Cu1 Ni1 Se2 in P-1
functional: r2SCAN
enthalpy of formation: -0.3 eV atom⁻¹

Ag1 Br4 Cu2 Li1 in I-42m
functional: r²SCAN+rVV10
average electron effective mass: 0.28 m0

C2 N1 Zr3 in C2/c
functional: r2SCAN
C44: 191 GPa
C55: 190 GPa
C66: 183 GPa
C15: -7.9 GPa
C25: 9.2 GPa
C35: 1.6 GPa

S3 Sn1 Sr1 in Pnma
functional: r²SCAN shifted to the HSE06 gap
refractive index n (λ → ∞): 2.62
ε_inf: 6.88
refractive index at 589 nm: 3.00
birefringence Δn at long wavelengths: 0.123
birefringence value (Δn) at λ = 589 nm: 0.453
threshold energy for direct absorption of 1 per micrometer: 1.98 eV